Simulation summary

Within HSE06+D3, C14H24Si2 (C2/m, #12) is found to have a computed band gap of 5.74 eV.

CS2 (Cmce) (-2.4% biaxial strain in the (001) plane, other dimensions held) was studied in CAM-B3LYP, where its computed band gap equals 6.97 eV.

Within HSEsol+SOC, Fr2ZnCdAs2 (P-6m2, #187) (remark: doubtful: so small a gap may close between the k-points) is found to have a computed band gap of 0.06 eV.

Ca2C3 (Pnnm, #58) was studied in HSE06 hybrid DFT, where its computed band gap equals 2.33 eV.

SnW3Se5Te3 (P3m1, #156) was studied in HSE12, where its computed band gap equals 0.00 eV.

Within GW (G₀W₀@HSE06), Li6PO5I (F-43m, #216) (+1% biaxial strain parallel to (001)) is found to have a computed band gap of 8.29 eV.

As measured, unstrained GeSe2 (amorphous) has an optical gap of 2.2 eV (optical absorption). Within r2SCAN meta-GGA, GeSe2 (I-42d) (-1.5% biaxial strain in the (110) plane) is found to have a computed band gap of 1.96 eV.

Within TPSSh, Mo2O2ICl7 (P1, #1) (+0.75% biaxial strain parallel to (100)) is found to have a computed band gap of 1.21 eV.